Computed values

- anatase TiO2 with 1 In for Ti and 1 interstitial Li in 8 formula units, lowest arrangement found, stress-free, space group Cm, the ideal anatase cell's axes a ≤ b, single domain at 0 K and fixed strain: DFT-PBEsol (remark: the same calculation in r2SCAN+rVV10 missed its lab check; a very soft mode makes the permittivity uncertain along one axis; functionals disagree over twofold along one direction; the cell is polar, so this may be a frozen ferroelectric's response) ⟨εs⟩ 135, static relative permittivity along the a axis 57.1, static dielectric constant along b 319, static dielectric tensor component εcc 28.9
- CH3C(C)CH_ads on tungsten (110): rev-vdW-DF2 (remark: this method missed its lab check) reaction energy of formation from gaseous CH4 and gaseous H2 2.25 eV
- gas-phase EI fragmentation pathway SO2Cl + e⁻ → SO2 + Cl⁺ + 2e⁻: B2GP-PLYP-D3(BJ)//ωB97X-D3(BJ) (remark: not checked against measurements) Eth (thermochemical, 0 K) 13.27 eV
- (10-14) surface of NiCl2, reaction Ni(CH3)2* → Ni vacancy + Ni(CH3)2(g) at a top Ni atom (originally bonded to 5 Cl), 1.44 nm² cell: HSE06-D3(BJ)//r2SCAN+rVV10 (remark: not checked against measurements; another spin state is close in energy; includes a rearrangement of the surface) desorption energy (E_des) of the etch product 2.09 eV
- free pair of neutral technetium and palladium atoms, lowest electronic state found, the interaction energy over the bare nuclei's repulsion: scalar-relativistic r2SCAN (remark: not checked against measurements; r2SCAN's free Tc atom has a configuration that isn't the lowest in CCSD(T)) ratio of the interatomic potential to the unscreened nuclear Coulomb repulsion at 1.6 Å 0.000541, ratio of the interatomic potential to the unscreened nuclear Coulomb repulsion at 1.8 Å 0.000106, ratio of the interatomic potential to the unscreened nuclear Coulomb repulsion at 2 Å -0.000113, ratio of the interatomic potential to the unscreened nuclear Coulomb repulsion at 2.2 Å -0.000209
- CoSi2 (space group Fm-3m, No. 225), Al_i diffusion: optB86b-vdW on r2SCAN geometries (remark: not checked against measurements) migration barrier in all three dimensions 2.71 eV, transition-state solution energy of Al, highest saddle, vs. elemental bulk Al 3.83 eV
- Sn-doped polar orthorhombic HfO2 (Pca2₁) with Sn on 18.8% of cation sites, stress-free, one quasi-random Hf26Sn6O64 cell: DFT-r2SCAN (remark: not checked against measurements) a 5.295 Å, b-axis lattice parameter 5.019 Å, c-axis length 5.074 Å
- a-Al2O3 with an OH site density of 7.2 sites/nm², MoCl5 adsorbed on a full inhibitor layer of ethanol (bound by EtOH + OH* → C2H5O* + H2O; 5.4 per nm²), 1.11 nm² cell: optB88-vdW//r2SCAN+rVV10 (remark: not checked against measurements; one patch of a glass that a learned potential made; the slab has a lower form) ΔE_ads for the molecularly adsorbed state (negative = stable) -1.13 eV
- the aqueous cleavage of the Si-O bond of Si(CH2SiH3)(OH)2-OSiH3 (a cluster model of a low-k film or a silane's monolayer) by OH⁻, 3 further explicit waters, etchant at 1 mol/L, associative path: B3LYP-D4/C-PCM (remark: this method missed its lab check) Gibbs free energy at 25 °C of the upper point relative to the lower point (points taken from the ωB97M-V barrier) 77.5 kJ mol⁻¹
- (Lu, Ta) co-doped monoclinic Hf0.5Zr0.5O2 (P21/c) with 3.12% Lu and 3.12% Ta on the cation sites, stress-free, one quasi-random Hf15Zr15LuTaO64 cell: DFT-r2SCAN (remark: not checked against measurements) tr(ε∞)/3 4.71
- the reaction CH3CHC(O)CHC* → CH3CC(O)CHC* + H* on Ru(0001): harmonic transition-state theory on optB88-vdW//rev-vdW-DF2 (remark: the same calculation in rev-vdW-DF2 missed its lab check on barriers) decadic logarithm of the forward rate coefficient in s⁻¹ at 200 °C 5.7, decadic logarithm of the forward rate coefficient in s⁻¹ at 300 °C 7.0, decadic logarithm of the forward rate coefficient in s⁻¹ at 400 °C 8.0, log10 of the reverse rate coefficient in s⁻¹ per surface site at 300 °C, for unit coverages of the reacting species 7.9
- bare CoO(100), reaction Co* + BBr3(g) → [1 B in Co's place, with 1 Br adsorbed]* + CoBr2(g) at a top Co atom (originally bonded to 5 O), 1.42 nm² cell: RPBE//r2SCAN+rVV10 (remark: not checked against measurements) conversion reaction energy -2.17 eV
- gaseous NMe, name: methylnitrogen: ωB97M-V//ωB97X-D3(BJ) contribution of nitrogen 2p atomic orbitals to the molecular orbital that loses an electron on vertical ionization 79 %, contribution of hydrogen 1s atomic orbitals to the molecular orbital that loses an electron on vertical ionization 15 %, contribution of carbon 2p atomic orbitals to the molecular orbital that loses an electron on vertical ionization 5 %, root-mean-square orbital radius r_rms of the electron removed by vertical ionization 1.2 Å
- wurtzite ZnO (space group P63mc, No. 186), substitutional arsenic on the oxygen site, charge +1, spin 1, about C1 symmetry, nucleus: O with 4 Zn at 1.94 to 2.00 Å, 3.2 Å from the atom with the most spin: DFT-HSE06 ¹⁷O HFC principal value Aii (lowest in magnitude) -7.53 MHz, ¹⁷O principal hyperfine coupling constant (middle by magnitude) -7.77 MHz, ¹⁷O principal hyperfine coupling constant (largest in magnitude) -25.4 MHz, core contribution to the ¹⁷O Fermi contact term 5.01 MHz
- hydroxylated MgO(111), with 13.1 bridging OH per nm², reaction O-H* + O-Mg(C5H5)* → (O)2Mg* + CpH (later ligand exchange; following O-H* + MgCp2 → O-Mg(C5H5)* + CpH; the grafted Mg is bonded to one O and two OH of the surface), 0.91 nm² cell: HSE06-D3(BJ)//r2SCAN+rVV10 (remark: not checked against measurements) net reaction energy to the desorbed, separated products 2.80 eV
- gas-phase reaction MoOCl → MoO + Cl: r2SCAN-D4//PBE0-D3(BJ) reaction enthalpy at 298 K 464.5 kJ mol⁻¹
- aqueous [Fe(C2H8N2)(OH)(H2O)3]²⁺, octahedral, sextet, ligand bound by 2 amine N; ligand, in any protonation state: ethylenediamine: B3LYP-D4/C-PCM with no outer waters max. harmonic vib. freq. 3821 cm⁻¹
- Ir (space group Fm-3m, No. 225), self-supporting film (orientation (110), thickness 3 nm), 22 atomic layers, 300 K, current along [001]: PBEsol on rescaled r2SCAN geometries (remark: not checked against measurements) ballistic conductance per unit width for a Fermi level shift of -0.2 eV 47.4 G₀/nm, ballistic conductance per unit width for a Fermi level shift of -0.1 eV 49.8 G₀/nm, ballistic conductance per unit width for a Fermi level shift of +0.1 eV 52.3 G₀/nm, ballistic conductance per unit width for a Fermi level shift of +0.2 eV 53.1 G₀/nm
- the reaction TaNF* → TaF* + N* on N-terminated ε-TaN(10-11): rev-vdW-DF2 (remark: this method puts whole depositions too far uphill) reaction energy with each species adsorbed separately 0.96 eV
- the aqueous cleavage of the Si-Si bond of SiH3-SiH3 (a cluster model of silicon) by HCl, 3 further explicit waters, etchant at 1 mol/L, its parts already together, direct path with no adduct: ωB97M-V/SMD//B3LYP-D4 (remark: this method missed its lab check; the change with temperature is unreliable) largest free energy barrier at 80 °C measured from the reactants or any preceding minimum 138.0 kJ mol⁻¹, log10(k_Eyring/s⁻¹) per bond at 80 °C with 1 mol/L pre-associated etchant -7.6
- the gas-phase dissociation HfMeCl⁻ → HfCl + CH3⁻: ωB97M-V//ωB97X-D3(BJ) (remark: not checked against measurements) ΔE_diss(0 K) 3.82 eV
- zircon-type ZrSiO4, boron interstitial defect, in the lowest form on its migration path: DFT-HSE06 (remark: not checked against measurements) relaxation volume at charge +3, Fermi level at the top of the valence band 5.2 Å3, defect relaxation volume in charge state +3 at EF = E_CBM 18.4 Å3
- one Sc atom on a free-standing pristine MoSe2 monolayer with the trigonal prismatic 1H structure: rev-vdW-DF2 on r2SCAN+rVV10 geometries (remark: not checked against measurements; a trap on the path costs more to leave; assumes that the spin changes freely) Eb for penetration through the sheet, from the landing site 1.16 eV
- SiO2 (amorphous, 4.1 surface OH per nm²), C atom (in C6H6N; bonded to 2 C and N) of the adsorbed product of the step OH* + aniline → NHPh* + H2O, coverage 0.69 per nm²: r2SCAN ΔSCF on r2SCAN+rVV10 geometries (remark: its lab check passed, but had no case like this; one small patch, and a learned potential made the glass; the surface is metastable, as it has a lower form; the product may have lower forms) BE(C 1s) relative to E_vac of the surface prior to adsorption (single-line experimental calibration) 291.34 eV